At the PET-MAD (a learned potential) level, atomic oxygen on the Ti monolayer supported on Zr(0001) shows an O adsorption energy at 1/4 ML coverage of -7.39 eV, a differential O adsorption energy from 1/4 to 1/2 ML of -7.17 eV, a differential E<sub>ad</sub> of O (θ from 1/2 to 1 ML) of -6.34 eV and a vertical vibrational frequency of oxygen at a coverage of 1/4 monolayer of 464 cm-1.
According to PET-MAD (a learned potential), oxygen on Re(0001) at +6.5% strain has an O adsorption energy at 1/4 ML coverage of -5.26 eV, a differential O adsorption energy from 1/4 to 1/2 ML of -4.95 eV, a differential E<sub>ad</sub> of O (θ from 1/2 to 1 ML) of -4.10 eV and a vertical vibrational frequency of oxygen at a coverage of 1/4 monolayer of 504 cm-1.
At the PET-MAD (a learned potential) level, oxygen chemisorbed on a one-atom-thick technetium overlayer on the (110) face of vanadium at -4.5 percent strain shows an O adsorption energy at 1/4 ML coverage of -3.75 eV, a differential O adsorption energy from 1/4 to 1/2 ML of -3.55 eV, a differential E<sub>ad</sub> of O (θ from 1/2 to 1 ML) of -2.79 eV and a vertical vibrational frequency of oxygen at a coverage of 1/4 monolayer of 546 cm-1.
According to HSE06 (VASP), O on Hf(0001) has an O adsorption energy at 1/4 ML coverage of -6.48 eV, a differential O adsorption energy from 1/4 to 1/2 ML of -6.30 eV, a differential E<sub>ad</sub> of O (θ from 1/2 to 1 ML) of -5.55 eV and a change in work function at a coverage of 1/4 monolayer of -0.29 eV.
According to the mean of r2SCAN and BEEF-vdW, oxygen on a monolayer of Os on Ru on Os(0001) at +1% strain has an O adsorption energy at 1/4 ML coverage of -2.72 eV, a differential O adsorption energy from 1/4 to 1/2 ML of -2.19 eV, a differential E<sub>ad</sub> of O (θ from 1/2 to 1 ML) of -1.59 eV, a change in work function at a coverage of 1/4 monolayer of -0.02 eV, a vertical vibrational frequency of oxygen at a coverage of 1/4 monolayer of 486 cm-1 and a layer inversion energy for the two outermost layers under adsorbed oxygen of -0.14 eV/atom.
At the HSE06 (VASP) level, oxygen on Cu(111) at +5% strain shows an O adsorption energy at 1/4 ML coverage of -1.21 eV, a differential O adsorption energy from 1/4 to 1/2 ML of -0.178 eV, a differential E<sub>ad</sub> of O (θ from 1/2 to 1 ML) of 1.39 eV and a change in work function at a coverage of 1/4 monolayer of 1.03 eV.
At the r2SCAN (our DFT code, free layers: 2, k points: 12, layers: 4) level, O on Be(0001) under +1% strain shows an O adsorption energy at 1/4 ML coverage of -4.08 eV and a differential O adsorption energy from 1/4 to 1/2 ML of -4.11 eV.
According to PET-MAD (a learned potential), oxygen on -2%-strained Pt_ML/Pd/Au(111) has an O adsorption energy at 1/4 ML coverage of -2.34 eV, a differential O adsorption energy from 1/4 to 1/2 ML of -1.74 eV, a differential E<sub>ad</sub> of O (θ from 1/2 to 1 ML) of -0.733 eV and a vertical vibrational frequency of oxygen at a coverage of 1/4 monolayer of 392 cm-1.
According to PET-MAD (a learned potential), oxygen chemisorbed on a one-atom-thick aluminum overlayer on the (110) face of molybdenum at -2.5 percent strain has an O adsorption energy at 1/4 ML coverage of -5.35 eV, a differential O adsorption energy from 1/4 to 1/2 ML of -5.09 eV, a differential E<sub>ad</sub> of O (θ from 1/2 to 1 ML) of -6.00 eV and a vertical vibrational frequency of oxygen at a coverage of 1/4 monolayer of 381 cm-1.
According to PET-MAD (a learned potential), oxygen on +3%-strained Pt_ML/Os/Re(0001) has an O adsorption energy at 1/4 ML coverage of -1.94 eV, a differential O adsorption energy from 1/4 to 1/2 ML of -1.41 eV, a differential E<sub>ad</sub> of O (θ from 1/2 to 1 ML) of -0.332 eV and a vertical vibrational frequency of oxygen at a coverage of 1/4 monolayer of 383 cm-1.
According to PET-MAD (a learned potential), O on Sc(0001) has an O adsorption energy at 1/4 ML coverage of -7.58 eV, a differential O adsorption energy from 1/4 to 1/2 ML of -7.21 eV, a differential E<sub>ad</sub> of O (θ from 1/2 to 1 ML) of -7.21 eV and a vertical vibrational frequency of oxygen at a coverage of 1/4 monolayer of 399 cm-1.
At the the mean of r2SCAN and BEEF-vdW level, oxygen on Rh_ML/Os/Pt(111) shows an O adsorption energy at 1/4 ML coverage of -1.89 eV, a differential O adsorption energy from 1/4 to 1/2 ML of -1.40 eV, a differential E<sub>ad</sub> of O (θ from 1/2 to 1 ML) of -0.677 eV, a change in work function at a coverage of 1/4 monolayer of 0.81 eV, a vertical vibrational frequency of oxygen at a coverage of 1/4 monolayer of 443 cm-1 and a layer inversion energy for the two outermost layers under adsorbed oxygen of -0.10 eV/atom.
At the PET-MAD (a learned potential) level, oxygen on Mg(0001) at -0.5% strain shows an O adsorption energy at 1/4 ML coverage of -5.57 eV, a differential O adsorption energy from 1/4 to 1/2 ML of -5.81 eV, a differential E<sub>ad</sub> of O (θ from 1/2 to 1 ML) of -5.81 eV and a vertical vibrational frequency of oxygen at a coverage of 1/4 monolayer of 267 cm-1.
According to r2SCAN (VASP), oxygen on Mo(110) has an O adsorption energy at 1/4 ML coverage of -4.31 eV, a differential O adsorption energy from 1/4 to 1/2 ML of -4.13 eV, a differential E<sub>ad</sub> of O (θ from 1/2 to 1 ML) of -3.51 eV and a change in work function at a coverage of 1/4 monolayer of 0.095 eV.
At the r2SCAN (our DFT code, free layers: 2, k points: 12, layers: 4) level, O on Os(0001) under +10% strain shows an O adsorption energy at 1/4 ML coverage of -3.56 eV and a vertical vibrational frequency of oxygen at a coverage of 1/4 monolayer of 360 cm-1.
According to PET-MAD (a learned potential), atomic oxygen on the Ti monolayer supported on Pt(111) has an O adsorption energy at 1/4 ML coverage of -6.61 eV, a differential O adsorption energy from 1/4 to 1/2 ML of -6.48 eV, a differential E<sub>ad</sub> of O (θ from 1/2 to 1 ML) of -5.87 eV and a vertical vibrational frequency of oxygen at a coverage of 1/4 monolayer of 535 cm-1.
According to the mean of r2SCAN and BEEF-vdW, oxygen on a +1% strained iridium (111) surface with a layer of rhodium just beneath the top atomic layer has an O adsorption energy at 1/4 ML coverage of -1.76 eV, a change in work function at a coverage of 1/4 monolayer of 0.15 eV and a layer inversion energy for the two outermost layers under adsorbed oxygen of -0.18 eV/atom.
According to r2SCAN (our DFT code, free layers: 2, k points: 12, layers: 4, spin orbit: False), O on W(110) under -4.9% strain has an O adsorption energy at 1/4 ML coverage of -4.17 eV and a differential O adsorption energy from 1/4 to 1/2 ML of -4.08 eV.
According to HSE06 (our DFT code), atomic oxygen on the Al monolayer supported on Ru(0001) has an O adsorption energy at 1/4 ML coverage of -4.38 eV, a differential O adsorption energy from 1/4 to 1/2 ML of -4.37 eV, a differential E<sub>ad</sub> of O (θ from 1/2 to 1 ML) of -4.76 eV and a change in work function at a coverage of 1/4 monolayer of 0.48 eV.
At the PET-MAD (a learned potential) level, O on Pb(111) under -2.5% strain shows an O adsorption energy at 1/4 ML coverage of -2.34 eV, a differential O adsorption energy from 1/4 to 1/2 ML of -2.40 eV, a differential E<sub>ad</sub> of O (θ from 1/2 to 1 ML) of -2.77 eV and a vertical vibrational frequency of oxygen at a coverage of 1/4 monolayer of 303 cm-1.
At the PET-MAD (a learned potential) level, atomic oxygen on the Mo monolayer supported on Tc(0001) shows an O adsorption energy at 1/4 ML coverage of -5.44 eV, a differential O adsorption energy from 1/4 to 1/2 ML of -4.94 eV, a differential E<sub>ad</sub> of O (θ from 1/2 to 1 ML) of -4.57 eV and a vertical vibrational frequency of oxygen at a coverage of 1/4 monolayer of 535 cm-1.
At the HSE06 (VASP) level, oxygen on a monolayer of W on Re(0001) shows an O adsorption energy at 1/4 ML coverage of -4.09 eV.
According to PET-MAD (a learned potential), O on Ir(111) under +3% strain has an O adsorption energy at 1/4 ML coverage of -3.00 eV, a differential O adsorption energy from 1/4 to 1/2 ML of -2.29 eV, a differential E<sub>ad</sub> of O (θ from 1/2 to 1 ML) of -1.16 eV and a vertical vibrational frequency of oxygen at a coverage of 1/4 monolayer of 437 cm-1.
According to the mean of r2SCAN and BEEF-vdW, O on Fe(110) under -4.5% strain has an O adsorption energy at 1/4 ML coverage of -3.28 eV, a differential O adsorption energy from 1/4 to 1/2 ML of -1.79 eV, a differential E<sub>ad</sub> of O (θ from 1/2 to 1 ML) of -0.97 eV, a change in work function at a coverage of 1/4 monolayer of 0.24 eV and a layer inversion energy for the two outermost layers under adsorbed oxygen of 0.00 eV/atom.
According to PET-MAD (a learned potential), oxygen on a -4.9% strained aluminum (111) surface with a layer of platinum just beneath the top atomic layer has an O adsorption energy at 1/4 ML coverage of -5.24 eV, a differential O adsorption energy from 1/4 to 1/2 ML of -5.69 eV, a differential E<sub>ad</sub> of O (θ from 1/2 to 1 ML) of -6.19 eV and a vertical vibrational frequency of oxygen at a coverage of 1/4 monolayer of 470 cm-1.
According to RPA (VASP), oxygen chemisorbed on a one-atom-thick palladium overlayer on the (0001) face of ruthenium at +0.8 percent strain has an O adsorption energy at 1/4 ML coverage of -0.901 eV, a differential O adsorption energy from 1/4 to 1/2 ML of -0.0753 eV and a differential E<sub>ad</sub> of O (θ from 1/2 to 1 ML) of 1.26 eV.
According to HSE06 (our DFT code), oxygen on a monolayer of Ti on Ir on W(110) at +4% strain has an O adsorption energy at 1/4 ML coverage of -5.99 eV and a change in work function at a coverage of 1/4 monolayer of -0.15 eV.
At the r2SCAN (our DFT code, free layers: 2, k points: 12, layers: 4) level, oxygen on a monolayer of Sc on Zr(0001) at +2.2% strain shows an O adsorption energy at 1/4 ML coverage of -6.57 eV and a change in work function at a coverage of 1/4 monolayer of -0.24 eV.
According to r2SCAN (VASP, free layers: 2, k points: 12, layers: 4), oxygen chemisorbed on a one-atom-thick aluminum overlayer on the (0001) face of rhenium at +2 percent strain has an O adsorption energy at 1/4 ML coverage of -4.79 eV, a differential O adsorption energy from 1/4 to 1/2 ML of -4.49 eV, a differential E<sub>ad</sub> of O (θ from 1/2 to 1 ML) of -5.07 eV and a vertical vibrational frequency of oxygen at a coverage of 1/4 monolayer of 487 cm-1.
At the the mean of r2SCAN and BEEF-vdW level, O on Al(111) under -2.5% strain shows an O adsorption energy at 1/4 ML coverage of -4.37 eV, a differential O adsorption energy from 1/4 to 1/2 ML of -4.54 eV, a differential E<sub>ad</sub> of O (θ from 1/2 to 1 ML) of -4.92 eV, a change in work function at a coverage of 1/4 monolayer of -0.02 eV and a layer inversion energy for the two outermost layers under adsorbed oxygen of 0.00 eV/atom.
At the PET-MAD (a learned potential) level, oxygen on a +3% strained osmium (0001) surface with a layer of rhodium just beneath the top atomic layer shows an O adsorption energy at 1/4 ML coverage of -4.30 eV, a differential O adsorption energy from 1/4 to 1/2 ML of -3.55 eV, a differential E<sub>ad</sub> of O (θ from 1/2 to 1 ML) of -2.90 eV and a vertical vibrational frequency of oxygen at a coverage of 1/4 monolayer of 480 cm-1.
According to r2SCAN (VASP), oxygen chemisorbed on a one-atom-thick palladium overlayer on the (0001) face of osmium at -3 percent strain has an O adsorption energy at 1/4 ML coverage of -1.00 eV, a differential O adsorption energy from 1/4 to 1/2 ML of 0.0972 eV, a differential E<sub>ad</sub> of O (θ from 1/2 to 1 ML) of 1.34 eV, a change in work function at a coverage of 1/4 monolayer of 1.16 eV and a vertical vibrational frequency of oxygen at a coverage of 1/4 monolayer of 483 cm-1.